ordered Hg₀.₈Zn₀.₂S (R3m), (112̄0)-oriented surface, 8.3 Å film by HSE06+D4 => calculated band gap Eg 1.73 eV
Mo₂CoS₄ (C2/m), (100)-oriented surface, 11.0 Å film by PET-OMat-S (machine-learned potential) => surface energy per unit area 2.31 J/m^2
scheelite-type CaSeO₄, (001)-oriented surface, 5.8 Å film by DFT-PBEsol => average distance from each atom to its closest neighbor 1.777 angstrom, slab thickness between the outermost nuclei 4.764 angstrom, shortest interatomic distance 1.652 angstrom
LiCuHBr (R3m), (112̄0)-oriented surface, 7.5 Å film by DFT-PBEsol => ionization potential 5.11 eV
GeSi₂N₄ (Pm), carbon replacing nitrogen (site 2 of 8), 12.5% C by DFT-PBEsol (remark: doubtful) => net magnetic moment of the simulation cell (spin only) 0.111 μ_B, largest single-site spin moment (m_max) 0.044 μ_B
orthorhombic perovskite LaScO₃, (001)-oriented surface, 5.6 Å film by DFT-PBEsol => surface energy per unit area 1.22 J/m^2
Li₂Zn (R3m), (112̄0)-oriented surface, 5.7 Å film by DFT-PBE => electron work function 2.93 eV
hcp Pd by DFT-PBE => density of electronic states g(E) within roughly 0.2 eV on either side of the Fermi level 2.298 states/eV per atom, mean magnitude of the group velocity on the Fermi surface 2.493 10⁵ m/s
ZrTaWMoAl₁₂ (Pmm2) by DFT-PBE (remark: doubtful: it includes the strain energy of another functional's geometry) => formation energy referenced to the Pmmm phases of Ta₂WMoAl₁₂ and Zr₂WMoAl₁₂ -6.093 meV per atom
HgTe (P3221), I substituting for Te, under +2.25% of biaxial strain in the (0001) plane, 1 in 12 by PET-OMat-S (machine-learned potential) => substitution energy -0.20 eV
ScNb₂VB₄ (Amm2) by DFT-PBE => density of electronic states g(E) within roughly 0.4 eV on either side of the Fermi level 0.455 states/eV per atom
monoclinic CoGe (C2/m), (100)-oriented surface, 5.6 Å film by DFT (LDA) => density of electronic states g(E) within roughly 0.2 eV on either side of the Fermi level 0.820 states/eV per atom
Pt3Hg (Pm-3m), (111) surface, 11.5 Å film by optB88-vdW => electron work function 5.47 eV
SrSO₃ (P2₁/m), (010)-oriented surface, 13.1 Å film by MACE-MPA-0 (machine-learned potential) => surface energy per unit area 0.52 J/m^2
ordered GaAs₀.₈Sb₀.₂ (R3m), (112̄0)-oriented surface, 4.1 Å film by DFT-PBE => average distance from each atom to its closest neighbor 2.456 angstrom, slab thickness between the outermost nuclei 3.037 angstrom, shortest interatomic distance 2.429 angstrom
Si-III, (110)-oriented surface, 4.7 Å film, hydrogen-capped by rSCAN => EA 2.91 eV
Ta3CN2 (Amm2) by PET-OMat-S (machine-learned potential) => V/N 11.7 Å³/atom
ordered PbS₀.₅Te₀.₅ (R3̄m), phosphorus replacing tellurium, 1 in 7 by SevenNet-0 (machine-learned potential) => substitution energy 1.27 eV
Sr₃P₄ (P1), neutral strontium-site vacancy (site 2 of 2), 28-atom cell by DFT (r2SCAN) => average outward breathing displacement of the defect's nearest neighbours 0.023 angstrom, maximum change in position of a host atom 0.157 angstrom
Ag2Se (P212121) by PBE+D3 (remark: doubtful: it includes the strain energy of another functional's geometry) => heat of formation -0.07 eV per atom; vs measured: formation enthalpy = -38 kJ/mol (298 K)
MgSiAsP (I212121) by optB88-vdW => me* 0.35 mₑ
FePdPb₄ (I422), copper replacing iron, 25% Cu by DFT-PBE => density of electronic states g(E) within roughly 0.4 eV on either side of the Fermi level 0.647 states/eV per atom, spin polarisation of the electronic states near the Fermi level -36.24 %, net magnetic moment of the simulation cell (spin only) 7.334 μ_B, largest single-site spin moment (m_max) 2.549 μ_B
Al2PAs (Cm), Ge substituting for As (site 2 of 2), 1 in 12 by DFT-PBE => a-axis lattice constant 13.20 angstrom, unit-cell edge length b 3.950 angstrom, c 6.916 angstrom, mean dopant-site bond length (CN = 4) 2.474 angstrom, relative variation of the volume per atom 0.235 %
YSc₂N₃ (Immm), (001)-oriented surface, 4.9 Å film by PET-OMat-S (machine-learned potential) => surface energy per unit area 3.10 J/m^2
zinc-blende GaN (F4̄3m) by hybrid DFT (HSE06) => calculated band gap Eg 2.79 eV; vs measured: band gap = 3.3 eV (cubic)
orthorhombic MgGeN₂, (100)-oriented surface, 11.1 Å film by HSE06@PBE => ionization potential 5.74 eV
Ni₃Cd₂Sn₂ (C2/m), (110)-oriented surface, 3.9 Å film by DFT-PBE => density of electronic states g(E) within roughly 0.2 eV on either side of the Fermi level 0.722 states/eV per atom
NbGaC₂ (P3̄m1), (112̄0)-oriented surface, 3.5 Å film by DFT-PBE => EA 4.52 eV
rutile GeO₂, (100)-oriented surface, 11.1 Å film by revPBE+D3(BJ) (remark: doubtful: it includes the strain energy of another functional's geometry) => surface energy per unit area 1.27 J/m^2
PdNiAg₂ (Pmmm) by PET-OMat-S (machine-learned potential) => V/N 15.3 Å³/atom
NaFeAs (P4/nmm), (100)-oriented surface, 7.9 Å film by DFT-PBE (remark: doubtful) => surface energy per unit area 0.71 J/m^2
SnGeSeTe (Pm) by DFT (r2SCAN) (remark: doubtful: it includes the strain energy of another functional's geometry) => heat of formation -0.19 eV per atom